crystal  symmetry  case  method  remark  result
amorphous Al2O3 on amorphous InGa3Zn2O8  -  O vacancy with added 2 H (charge +2; 0.9 Å into the amorphous InGa3Zn2O8 from the interface; nearest its centre are H at 1.0 Å, H at 1.4 Å and O at 2.0 Å) in a stack  PBEsol on HSE06 geometries  atoms' shifts narrowly missed their lab check; one small model of the interface; includes a wider rearrangement of the stack  initial-state O 1s binding-energy shift caused by the defect (one atom 2.0 Å from the defect's centre) 1.16 eV; initial-state Ga 2p binding-energy shift caused by the defect (one atom 2.1 Å from the defect's centre) 0.73 eV; initial-state O 1s binding-energy shift caused by the defect (one atom 2.4 Å from the defect's centre) 0.19 eV; initial-state Zn 2p binding-energy shift caused by the defect (one atom 2.4 Å from the defect's centre) 1.07 eV; initial-state Al 2p binding-energy shift caused by the defect (one atom 2.6 Å from the defect's centre) 0.28 eV; initial-state O 1s binding-energy shift caused by the defect (one atom 2.8 Å from the defect's centre) 0.40 eV
near-interfacial H_i defect in an a-Al2O3/a-InGaZnO4 stack  -  d = 6.5 Å from interface 2 into a-InGaZnO4, bonding: 1 O (q = +1), 2 Zn (q = -1)  HISS  one site in one model; one charge is only metastable; the glass itself may hold the carrier; the same calculation in HSE06 missed its lab check  transition level above valence band of amorphous InGaZnO4 (+1/-1) 4.23 eV
I atom loss from gaseous SbI2 to form SbI  -  -  r²SCAN-D4//ωB97X-D3(BJ)  not checked against measurements  bond dissociation energy at 0 K 2.07 eV
SiO2/Si(111)  -  Si dangling bond (backed by three Si, a centre of the Pb family) near the interface, d_int = 0.8 Å (in Si, from interface #2)  HISS  one site in one model; the same calculation in HSE06 failed its lab check  transition level above valence band of Si (+1/0) 0.19 eV; transition level above valence band of Si (0/-1) 1.30 eV
bare θ-TaN(0001), ending in Ta  -  surface Ta atom (bonded to 3 N; level with the surface's top heavy atom; one of 12 alike)  PBEsol ΔSCF on r²SCAN+rVV10 geometries  its lab check passed, but had no case like this; its calibration, in a metal, may not carry over  core-level Ta 4f7/2 binding energy (from the Fermi level, calibrated to one measured line) 22.58 eV
a-InGaZnO4 obtained at a quenching rate of 3 K ps⁻¹  -  O atom (bonded to 2 Ga and 1 Zn at 1.83 to 1.88 Å), pristine structure from quench run 8  r²SCAN with semicore states  such values missed their lab check; a learned potential made the glass  quadrupole coupling C_Q of ¹⁷O 5.62 MHz
β-silicon nitride  -  Ir(i) center, μ_tot(q = +2) = 1 μB, μ_tot(q = +1) = 2 μB  HSE06 hybrid DFT  a lower electronic state was found; such energies were too low in their lab check  vertical emission energy if radiative (electron capture at charge +2) 3.10 eV; vertical photoionization energy (electron release from charge +1) 5.34 eV; vertical emission energy if radiative (hole capture at charge +1) 0.43 eV; vertical photoionization energy (hole release from charge +2) 2.67 eV
one NO molecule on free-standing monolayer h-BN with a six-atom hole (one ring) whose 6 rim atoms each carry one H  -  -  r²SCAN+rVV10  r2SCAN+rVV10 missed its lab check on the few such cases measured; the molecule can also react with the sheet  energy relative to the free gas (at the transition state for passing through) 1.11 eV; adsorption energy (in its physisorption well, negative if bound) -0.148 eV; barrier to pass through the sheet from its physisorption well 1.25 eV
H-covered AlN(0001)-2×2 with N adatoms  -  reaction AlCH3(g) → AlCH3* (adsorption of a growth species), 1.00 nm² cell  RPBE//r²SCAN+rVV10  not checked against measurements; a bond of the slab itself opens  adsorption energy (negative if bound) -1.85 eV
clean W(110) vs. amorphous SiO2 with 4.1 OH/nm²  -  initial uptake of HfCl4 after the inhibitor benzenethiol (100 Pa; a layer with a one-molecule gap in each cell wherever it stays), precursor pressure of 10 Pa  transition-state theory on optB88-vdW//r²SCAN+rVV10 (no better than guessing on published processes)  r2SCAN+rVV10 missed its lab check on sticking probabilities; first steps on ideal surfaces, not a film's selectivity; one patch of a glass that a learned potential made; the slab has a lower form; this approach missed its lab check on selectivity; uptake on W(110) may be too high  log10 of the uptake rate on W(110) over that on SiO2 (150 °C) 0.0; log10 of the uptake rate on W(110) over that on SiO2 (250 °C) 0.0; log10 of the uptake rate on W(110) over that on SiO2 (350 °C) 0.1
silicon carbide  F-43m, #216  zirconium on a silicon site at a coherent twin boundary (CTB) on (111), ortho-twin, in the 0 charge state  r2SCAN meta-GGA  not checked against measurements  segregation energy (on the site nearest the fault plane, negative if bound) 0.028 eV; segregation energy (on the lowest site near the fault, negative if bound) -0.204 eV; change in the fault energy per 1% of sites (estimated for a dilute random solution) -2.2 mJ/m²
reaction Mo((CH3)3CN)2(N(CH3)2)2(g) + 3 CH3CH(CH3)OH(g) → Mo(s) + 3 CH3C(CH3)O(g) + 4 CH3NCH2(g) + 4 CH4(g)  -  -  ωB97M(2) with measured sublimation enthalpies  the same calculation in ωB97M-V missed its lab check  reaction enthalpy at 298 K 3.21 eV
corundum (alumina)  -  (C(Al) + N(O)) complex, +1 charge state, S = 1/2, symmetry close to C1  r²SCAN on HSE06 geometries  this charge is never the stable one  net spin on all the Al atoms 0.00 electrons; net spin on all the C atoms 0.01 electrons; net spin on all the N atoms 0.58 electrons; net spin on all the O atoms 0.42 electrons
hydrogen interstitial (H_i) in the vicinity of the Al2O3–4H-SiC(0001) interface  -  1.2 Å into the amorphous Al2O3 from interface 1, the Si face, (0001), of 4H-SiC against Al2O3, bonded to 1 O at charge +1, bonded to 2 Al at charge -1  r2SCAN meta-GGA  one site in one model; the glass itself may hold the carrier; includes a wider rearrangement of the stack; its depth differs with its charge; the same calculation in HSE06 missed its lab check  transition level above valence band of 4H-SiC (+1/-1) 2.04 eV
the gas-phase dissociative electron attachment e⁻ + InF3(thf) → InF2(thf) + F⁻  -  thf: tetrahydrofuran  B2GP-PLYP-D3(BJ)//ωB97X-D3(BJ)  not checked against measurements  thermochemical threshold energy at 0 K 1.35 eV
the gas-phase dissociative ionization e⁻ + FeCl2(CO) → FeCl(CO) + Cl⁺ + 2 e⁻  -  -  B2GP-PLYP-D3(BJ)//ωB97X-D3(BJ)  not checked against measurements; spin-contaminated  thermochemical threshold energy at 0 K 16.69 eV